DFT results

| Crystal | Space group | Functional | Result | experiment |
|---|---|---|---|---|
| PuCoSrO6 | P-31c | HSE06 hybrid DFT | calculated least direct gap 2.57 eV | - |
| chalcopyrite CGSe | - | HSE06 hybrid DFT | calculated least direct gap 1.35 eV; calculated band gap with spin-orbit coupling 1.32 eV | band gap 1.68 eV (bulk), band gap 1.63 eV (chalcopyrite, 298 K) |
| NbBa3F10 | Cmcm | HSE06 hybrid DFT | calculated least direct gap 3.54 eV | - |
| CuPuCl6 | C2/m | HSE06 hybrid DFT | calculated least direct gap 2.71 eV | - |
| C6H10CuN8O6 | P-1 | HSE06 hybrid DFT | calculated least direct gap 5.09 eV | - |
| SrAg2SnSe4 | I222 | HSE06 hybrid DFT | calculated least direct gap 1.02 eV; calculated band gap with spin-orbit coupling 0.61 eV; calculated least direct gap with spin-orbit coupling 1.02 eV | - |
| Ba2CdZnAs2F2 | P-4m2 | r2SCAN meta-GGA | calculated least direct gap 0.91 eV | - |
| ZnCaO2 | Pnma | HSE06 hybrid DFT | calculated least direct gap 3.80 eV; calculated band gap with spin-orbit coupling 3.76 eV | - |
| USr3Na2S6 | C2/m | HSE06 hybrid DFT | calculated least direct gap 2.89 eV | - |
| SrSAt | C2/m | r2SCAN+rVV10 | calculated least direct gap 2.86 eV; calculated band gap with spin-orbit coupling 2.23 eV; calculated least direct gap with spin-orbit coupling 2.28 eV | - |
| TlIF | P21/c | r2SCAN+rVV10 | calculated least direct gap 2.22 eV; calculated band gap with spin-orbit coupling 2.05 eV | - |
| Ba2TeI2 | P-3m1 | HSE06 hybrid DFT | calculated least direct gap 3.63 eV; calculated band gap with spin-orbit coupling 3.04 eV; calculated least direct gap with spin-orbit coupling 3.39 eV | - |
| GdHS | P-6m2 | HSE06 hybrid DFT | calculated least direct gap 3.19 eV | - |
| EuCaBr4 | P2/m | HSE06 hybrid DFT | calculated least direct gap 3.33 eV | - |
| InGeTe3 | R-3 | GW (G₀W₀@r2SCAN) | calculated least direct gap 1.34 eV; quasiparticle weight at valence top 0.76; quasiparticle weight at conduction bottom 0.78; calculated band gap with spin-orbit coupling 1.06 eV; calculated least direct gap with spin-orbit coupling 1.12 eV | - |
| ordered K2Ge0.5Si0.5Se3 | P1 | r2SCAN+rVV10 | calculated least direct gap 2.23 eV | - |
| RbRh4O8 | C2/m | HSE06 hybrid DFT | calculated least direct gap 0.14 eV | - |
| Cu2BaF8 | I422 | HSE06 hybrid DFT | calculated least direct gap 4.13 eV; calculated band gap with spin-orbit coupling 4.06 eV | - |
| PbTl2O4 | Fd-3m | r2SCAN meta-GGA | calculated least direct gap 1.66 eV; calculated band gap with spin-orbit coupling 1.51 eV | - |
| Be2MgRb2Se4 | C2/m | r2SCAN meta-GGA | calculated least direct gap 3.20 eV | - |
| ScSeS | C2/m | HSE06 hybrid DFT | calculated least direct gap 1.79 eV; calculated band gap with spin-orbit coupling 0.89 eV | - |
| AgYbGdS3 | C2/m | HSE06 hybrid DFT | calculated least direct gap 0.76 eV | - |
| Cs2ReI4Br2 | C2/m | HSE06 hybrid DFT | calculated least direct gap 2.27 eV | - |
| PbBaP2O7 | Pnma | HSE06 hybrid DFT | calculated least direct gap 6.23 eV; calculated band gap with spin-orbit coupling 5.49 eV; calculated least direct gap with spin-orbit coupling 5.58 eV | - |
| C17H12N2O | P-1 | HSE06 hybrid DFT | calculated least direct gap 2.80 eV; calculated band gap with spin-orbit coupling 2.78 eV | - |
| Zn2AgF5 | Cmcm | GW (G₀W₀@r2SCAN) | calculated least direct gap 4.90 eV; quasiparticle weight at valence top 0.80; quasiparticle weight at conduction bottom 0.86; calculated band gap with spin-orbit coupling 4.85 eV; calculated least direct gap with spin-orbit coupling 4.85 eV | - |
| AlAgKF6 | C2 | HSE06 hybrid DFT | calculated least direct gap 2.66 eV | - |
| CuNaP2O7 | Cc | HSE06 hybrid DFT | calculated least direct gap 2.27 eV; calculated band gap with spin-orbit coupling 2.19 eV | - |
| Cs4RuO5 | C2 | HSE06 hybrid DFT | calculated least direct gap 2.61 eV | - |
| β-dialuminum tritelluride | - | HSE06 hybrid DFT | calculated least direct gap 2.54 eV; calculated band gap with spin-orbit coupling 2.29 eV; calculated least direct gap with spin-orbit coupling 2.39 eV | Al2Te3 (phase not stated): band gap 2.5 eV; Al2Te3 (wurtzite, P63mc): optical gap 2.2 eV (300 K) |
| Be4PuH12 | Im-3 | HSE06 hybrid DFT | calculated least direct gap 3.33 eV | - |
| SrTlNaCl6 | P-31c | HSE06 hybrid DFT | calculated least direct gap 3.58 eV; calculated band gap with spin-orbit coupling 3.59 eV; calculated least direct gap with spin-orbit coupling 3.59 eV | - |